Simulation summary

At the PBE+D3(BJ) level, cubic CdSe (space group #225) (initial space group Pmmn) shows a density of 7.012 g/cm³, a mean distance to the nearest neighbour of 2.830 Å, a lattice constant a of 5.660 Å and a shortest distance from Cd to another atom of 2.830 Å. In experiments on CdSe (P63mc), the density is 5.66 g/cm³.